Simulation summary

When lead on the sodium site (Pb_Na) (site 3 of 3) in InNa3Cl6 [R3] (on 1 of 9 sublattice sites) is calculated with N12 (remark: doubtful: it includes the strain energy of another functional's geometry), the ΔE_sub is 2.59 eV. When Se substituting for Te in Cu2NiZnTe4 [I-42m] (1 in 16) is calculated with MS0 (remark: doubtful: it includes the strain energy of another functional's geometry), the ΔE_sub is -0.18 eV. When bismuth on the tin site (Bi_Sn) (4-fold site) in Sn2GeSi3N8 [R3m] (on 1 of 4 sublattice sites) is calculated with DFT (r2SCAN), the ΔE_sub is 3.25 eV. When iron on the germanium site (Fe_Ge) in stannite ZnCu2GeS4 (on 1 of 4 sublattice sites) is calculated with SevenNet-l3i5 (machine-learned potential), the ΔE_sub is 0.29 eV. When carbon on the germanium site (C_Ge) in GeSi5 [Amm2] (on 1 of 12 sublattice sites) is calculated with hybrid DFT (HSE06) (remark: doubtful: it includes the strain energy of another functional's geometry), the ΔE_sub is 1.55 eV. When sodium on the calcium site (Na_Ca) in orthorhombic CaGe2O5 (on 1 of 4 sublattice sites) is calculated with hybrid DFT (HSE06) (remark: doubtful: it includes the strain energy of another functional's geometry), the ΔE_sub is 6.03 eV. We ran PET-OMat-S (machine-learned potential) on zinc on the palladium site (Zn_Pd) in PdTa3 [Pm-3n] (on 1 of 8 sublattice sites) and found that its ΔE_sub is 0.66 eV. We ran hybrid DFT (HSE06) on bromine on the tellurium site (Br_Te) (site 1 of 3) in Hg2MgTe3 [Cc] (on 1 of 18 sublattice sites) (remark: doubtful: it includes the strain energy of another functional's geometry) and found that its ΔE_sub is 0.22 eV. When oxygen on the carbon site (O_C) in Zr3CN2 [P-6m2] (on 1 of 6 sublattice sites) is calculated with hybrid DFT (HSE06), the ΔE_sub is -4.40 eV. We ran vdW-DF-C09 on platinum on the iridium site (Pt_Ir) (site 2 of 2) in IrMg3O6 [R-3] (on 1 of 4 sublattice sites) (remark: not the ground state; doubtful: it includes the strain energy of another functional's geometry) and found that its ΔE_sub is 1.21 eV. When Sn substituting for Ge in Pt2PdGe [Fmmm] (1 in 8) is calculated with DFT (r2SCAN), the ΔE_sub is -0.09 eV. We ran MACE-MPA-0+D3(BJ) (machine-learned potential) on scandium on the titanium site (Sc_Ti) in Sn3TiS2Se6 [P3m1] (on 1 of 4 sublattice sites) and found that its ΔE_sub is -1.05 eV.